Computed values

formula, space group, case, theory, remark, result
(11-20)-oriented ordered HfAs0.5P0.5 surface, "R3m, #160", 9.1 Å thick layer, DFT-r2SCAN, -, mean distance to the nearest neighbour 2.538 Å; distance between the film's outermost nuclei 7.716 Å; shortest distance between two atoms 2.427 Å
Rh2NiAl3, "P2/m, #10", -, r²SCAN+rVV10, "doubtful: the cells may differ in a second way, such as a distortion that only some of them made, so their differences needn't come from the stated change", density of states within about 0.4 eV of the Fermi level 0.356 states/eV per atom
(11-20)-oriented SrNiCu2 surface, "R-3m, #166", 4.1 Å thick layer, TM, -, work function 3.76 eV
LaYIr2P2O2, "P4mm, #99", "Se replacing P (SeP) (site 1 of 2), on 1 of 8 sublattice sites", HLE17, -, density of states within about 0.4 eV of the Fermi level 0.384 states/eV per atom
Mn2Sn3O8, "C2/m, #12", -, HSE12s, -, largest spin moment on one atom 4.405 μB
Nb3Ag2, "Fmmm, #69", -, DFT-r2SCAN, -, bulk modulus 153 GPa
(100)-oriented BeZnSn2As4 surface, "I-42m, #121", 11.5 Å thick layer, DFT-HSE06, -, electron affinity 4.24 eV
YSc2In3N6, "P4/mmm, #123", "Sr replacing Y (SrY), on 1 of 4 sublattice sites", DFT-r2SCAN, -, substitution energy 4.60 eV
ordered Mg0.5Cd0.25Zn0.25O, "Cm, #8", -, DFT-PBEsol, -, formation energy -1.93 eV per atom
Li2MgIn, "Fm-3m, #225", -, DFT-HSE06, doubtful: it includes the strain energy of another functional's geometry, formation energy -0.26 eV per atom
RhPtPdSn, "Pmmm, #47", "neutral Rh on the Sn site (RhSn), cell size N_atoms = 32", DFT-r2SCAN, -, density of states within about 0.4 eV of the Fermi level 0.924 states/eV per atom
(11-20)-oriented TiCoAl2 surface, "R3m, #160", 5.7 Å thick layer, DFT-r2SCAN, -, surface energy 1.44 J/m²